Computed values

At the r2SCAN+SOC level, n-type carriers in rhombohedral RbTl(SO4)2 (space group R32) shows a (PF/τ)_max (300 K) of 3.7 ×10¹⁰ W/(m K² s), a (PF/τ)_max (600 K) of 5.1 ×10¹⁰ W/(m K² s) and a (PF/τ)_max (900 K) of 4.6 ×10¹⁰ W/(m K² s).
According to HSE06+SOC, valence-band holes in monoclinic Ge4SiS6 (space group Cc) has a (PF/τ)_max (300 K) of 6.7 ×10¹⁰ W/(m K² s), a (PF/τ)_max (600 K) of 10 ×10¹⁰ W/(m K² s) and a (PF/τ)_max (900 K) of 13 ×10¹⁰ W/(m K² s).
At the r2SCAN+SOC level, n-type carriers in trigonal Sr2Zn2O2TeSe (space group P3m1) shows a (PF/τ)_max (300 K) of 2.4 ×10¹⁰ W/(m K² s), a (PF/τ)_max (600 K) of 7.0 ×10¹⁰ W/(m K² s) and a (PF/τ)_max (900 K) of 11 ×10¹⁰ W/(m K² s).
According to r2SCAN+SOC, n-type carriers in orthorhombic SrCaMgSbP (space group Cmc2_1) has a (PF/τ)_max (300 K) of 4.1 ×10¹⁰ W/(m K² s), a (PF/τ)_max (600 K) of 12 ×10¹⁰ W/(m K² s) and a (PF/τ)_max (900 K) of 24 ×10¹⁰ W/(m K² s).
According to r2SCAN+SOC, valence-band holes in vacancy-ordered double perovskite Rb2SnBr6 (space group Fm-3m) has a (PF/τ)_max (300 K) of 16 ×10¹⁰ W/(m K² s), a (PF/τ)_max (600 K) of 32 ×10¹⁰ W/(m K² s) and a (PF/τ)_max (900 K) of 39 ×10¹⁰ W/(m K² s).
At the r2SCAN+SOC level, valence-band holes in α-Zr(SO4)2 (remark: The holes are so heavy that they may hop rather than move in bands, which the calculation assumes) shows a (PF/τ)_max (300 K) of 9.1 ×10¹⁰ W/(m K² s), a (PF/τ)_max (600 K) of 11 ×10¹⁰ W/(m K² s) and a (PF/τ)_max (900 K) of 10 ×10¹⁰ W/(m K² s).
According to HSE06+SOC, holes in SrGa2Te4 (space group Cccm) has a highest power factor normalised by the relaxation time at 600 K with a Seebeck coefficient of magnitude no less than 100 microvolts per K of 16 ×10¹⁰ W/(m K² s).
According to r2SCAN+SOC, electrons in In2Te3 (space group Cc) (remark: The undoped crystal's own electrons and holes change the coefficient by 10 μV/K or more up to 10¹⁸ per cm³ at 900 K, and the second set's often at heavier doping and lower temperature too. Those values hang on the gap, and on giving electrons and holes the same relaxation time. r2SCAN usually makes a gap too narrow. HSE06 gives these bands a gap of 1.03 eV) has a (PF/τ)_max (300 K) of 16 ×10¹⁰ W/(m K² s), a (PF/τ)_max (600 K) of 39 ×10¹⁰ W/(m K² s) and a (PF/τ)_max (900 K) of 59 ×10¹⁰ W/(m K² s).
At the HSE06+SOC level, n-type carriers in monoclinic CaAl2Si2O8 (space group P2_1) shows a (PF/τ)_max (300 K) of 3.0 ×10¹⁰ W/(m K² s), a (PF/τ)_max (600 K) of 8.1 ×10¹⁰ W/(m K² s) and a (PF/τ)_max (900 K) of 15 ×10¹⁰ W/(m K² s).
According to r2SCAN+SOC, valence-band holes in monoclinic YGeF7 (space group P2_1) (remark: The holes are so heavy that they may hop rather than move in bands, which the calculation assumes) has a (PF/τ)_max (300 K) of 3.0 ×10¹⁰ W/(m K² s), a (PF/τ)_max (600 K) of 2.8 ×10¹⁰ W/(m K² s) and a (PF/τ)_max (900 K) of 3.4 ×10¹⁰ W/(m K² s).
According to r2SCAN+SOC, valence-band holes in half-Heusler HfIrBi (remark: The undoped crystal's own electrons and holes change the coefficient by 10 μV/K or more up to 10¹⁹ per cm³ at 300 K, up to 10²⁰ at 600 K and up to 10²⁰ at 900 K, and the second set's often at heavier doping and lower temperature too. Those values, of which some even have their sign reversed, hang on the gap, and on giving electrons and holes the same relaxation time. HSE06 gives these bands no gap) has a highest power factor normalised by the relaxation time at 300 K with a Seebeck coefficient of magnitude no less than 100 microvolts per K of 5.2 ×10¹⁰ W/(m K² s) and a highest power factor normalised by the relaxation time at 600 K with a Seebeck coefficient of magnitude no less than 100 microvolts per K of 21 ×10¹⁰ W/(m K² s).
According to HSE06+SOC, holes in AgScP2Se6 (space group P-31c) has a (PF/τ)_max (300 K) of 16 ×10¹⁰ W/(m K² s), a (PF/τ)_max (600 K) of 22 ×10¹⁰ W/(m K² s) and a (PF/τ)_max (900 K) of 28 ×10¹⁰ W/(m K² s).
According to HSE06+SOC, valence-band holes in orthorhombic ScSnSe3 (space group Cmc2_1) has a (PF/τ)_max (300 K) of 0.050 ×10¹⁰ W/(m K² s), a (PF/τ)_max (600 K) of 0.15 ×10¹⁰ W/(m K² s) and a (PF/τ)_max (900 K) of 0.19 ×10¹⁰ W/(m K² s).
According to HSE06+SOC, valence-band holes in monoclinic Sr2SnBiP (space group P2_1/m) has a highest power factor normalised by the relaxation time at 300 K with a Seebeck coefficient of magnitude no less than 100 microvolts per K of 4.4 ×10¹⁰ W/(m K² s).
According to HSE06+SOC, n-type carriers in triclinic ZnAl2TeSe3 (space group P1) has a highest power factor normalised by the relaxation time at 300 K with a Seebeck coefficient of magnitude no less than 100 microvolts per K of 2.2 ×10¹⁰ W/(m K² s) and a highest power factor normalised by the relaxation time at 600 K with a Seebeck coefficient of magnitude no less than 100 microvolts per K of 17 ×10¹⁰ W/(m K² s).
According to HSE06+SOC, electrons in SrNH (space group Pnma) has a (PF/τ)_max (300 K) of 11 ×10¹⁰ W/(m K² s), a (PF/τ)_max (600 K) of 33 ×10¹⁰ W/(m K² s) and a (PF/τ)_max (900 K) of 64 ×10¹⁰ W/(m K² s).